Computed values

| Compound | Space group | Case | Theory | Remark | Result | experiment |
|---|---|---|---|---|---|---|
| Bi6La5Sr | C2/m, #12 | gap: HSE06 | an index that was given by hand | with an index that was given by hand | best focus (BF) difference between two pitches on the photomask 6.2 nm; thickness for OD 3 at 193 nm 47 nm; dense L/S contrast of the mask 95.4 %; index of refraction of the film at 193 nm 2.00; k_film(193 nm) 2.23 | - |
| (100) TaGa2Sr2SbO10 surface | P-1, #2 | - | DFT (r2SCAN) | - | specific surface energy 1.23 J/m^2 | - |
| Sc2OI3 | C2/m, #12 | - | r2SCAN+rVV10 | - | atomic volume 28.9 Å^3/atom | - |
| Rh6TmSi4 | P-6m2, #187 | - | DFT (r2SCAN) | - | r2SCAN electron-phonon resistivity at room temperature in the lowest-resistivity direction, including any SOC correction 22.22 μΩ cm | - |
| IrTaO4 | I41md | - | hybrid DFT (HSE06) | - | atomic volume 11.3 Å^3/atom | - |
| Ti3Zn2Ga | Cmmm | - | DFT (r2SCAN) | - | elastic shear modulus 65 GPa; Young modulus 165 GPa | - |
| Al2CaO4 | P21/m, #11 | - | DFT (r2SCAN) | - | net magnetization 0.00 Bohr magnetons per atom | - |
| AlCuTe2 | I-42d, #122 | gap: HSE06, wavelength: 1550, thickness: 500 | r2SCAN with independent particles and HSE06's gap, at long wavelengths | - | n(0) (IPA) 2.82; zero-frequency birefringence at the independent-particle level 0.012 | refractive index = 3.3 (chalcopyrite) |